DFT results

With r2SCAN, we obtain for Zn₃Rh₄Sb (I4/mmm) (remark: metallic, and in good metals electrons carry most of the heat) an electron thermal conductivity ke at 300 K (WF law) of 160 W/(m·K), a B/G of 2.28, a speed of sound (longitudinal) of 5.35 km s⁻¹, a transverse wave speed cT of 2.81 km s⁻¹, a Debye velocity of 3.14 km s⁻¹, a Debye temperature (ΘD) of 387 K and a minimal lattice thermal conductivity (k_min) of 1.0 W/(m·K).
Calculations on Sr2MgRh2 (P4/mbm) with r2SCAN yield a nearest-neighbour spacing d(Rh–Rh) of 2.60 Å, a nearest-neighbour bond length d(Mg–Rh) of 2.84 Å and a nearest-neighbour bond length d(Sr–Rh) of 3.08 Å.
Calculations on TiMn₅O₁₂ (C2/m) with r²SCAN+U+rVV10 shifted to the HSE06 gap yield a long-wavelength refractive index of 2.45, a high-frequency dielectric constant of 5.98, a refractive index at 589 nm of 2.59, a long-wavelength refractive-index anisotropy of 0.513, an optical anisotropy Δn (589 nm) of 0.592 and an Abbe number Vd of 13.
Calculations on ZrY₂Se₅ (Pnma) with r²SCAN + spin-orbit coupling yield an energy separation of the spin-split valence bands of 0.00 meV, a VB spin-splitting coefficient α of 0.00 eV Å, a CB spin splitting of 0.00 meV and a CB spin-splitting coefficient α of 0.00 eV Å.
Calculations on BaCmF₅ (C2/c) with r2SCAN yield a net magnetic moment of 0.00 μB per formula unit.
Calculations on FeUCl6 (C2/m) with r²SCAN+U+rVV10 yield an atomic volume of 26.0 Å³/atom.
With r²SCAN+rVV10, we obtain for ScZnTe (R3̄m) a ratio of absorption cross-section to particle volume for a small sphere suspended in water at wavelengths of 400 to 700 nm of 11 μm²/μm³ and a ratio of absorption cross-section to particle volume for a small sphere suspended in water at wavelengths of 700 to 1350 nm of 5.1 μm²/μm³.
With r2SCAN, we obtain for Zn₂TiZr₃ (P4/mmm) an atomic volume of 19.2 Å³/atom.